Computed values

compound & space group & case & functional & remark & result & experiment \\
\hline
Sr₄ScNbSe₈ & C2/m & under 2 GPa pressure & PBE & - & distance from Nb to its farthest first-shell neighbor 2.576 angstrom; ΔV/V -4.091 % & - \\
Pb₄CdSnTe₆ & P-3m1 & - & MACE-MPA-0 (machine-learned potential) & - & formation energy from the elements -0.39 eV/atom & - \\
LiGaO₂ & Pna2₁ & (010) in-plane biaxial strain of +0.5% & mBJ & - & mh* (harmonic average over directions) 1.614 m₀ & - \\
PbC₂SiO₈ & P3m1 & - & PBE & doubtful: it includes the strain energy of another functional's geometry & formation energy from the elements -0.71 eV/atom & - \\
HfVS₄ & P-3m1 & (0001) in-plane biaxial strain of -3.6% & rev-vdW-DF2 & doubtful & total magnetic moment per atom 0.13 μB/atom & - \\
MgTe & P63mc & +1% uniaxial strain along [11-20] & PBEsol & - & static k value 7.9 & unstrained MgTe (β, wurtzite, P63mc): static permittivity = 6.1 \\
ZrRuSi2 & P4/mmm & - & PET-OMat-S (machine-learned potential) & - & mean atomic volume 15.2 Å³ per atom & - \\
ordered Ge₀.₂₅Si₀.₇₅ & R3m & - & HSE06 & - & calculated direct gap Eg,dir 1.725 eV & - \\
BaPbZr2O6 & P4mm & - & r2SCAN & - & CBM effective mass 0.54 m₀ & - \\
Heusler TiFe₂Sn & - & applied [001]–[110] shear of +1.12% & PBE & - & strain energy 0.572 meV per atom; shear component of the stress tensor 1.197 GPa & - \\
TaNb3As2P2 & Cm & +2% biaxial strain in the (001) plane & r2SCAN & - & a-axis lattice constant 12.34 angstrom; lattice parameter b 3.444 angstrom; c-axis lattice parameter 6.714 angstrom; ρ 8.155 g cm⁻³; mean nearest-neighbour (NN) spacing 2.579 angstrom; shortest center-to-vertex distance in the Ta coordination polyhedron 2.557 angstrom & - \\
CoNiTe₂ & P-3m1 & uniaxial [0001] strain of -1% & SevenNet-l3i5 (machine-learned potential) & - & strain energy 0.886 meV per atom; stress along the uniaxial loading direction (positive for tension) -1.576 GPa & - \\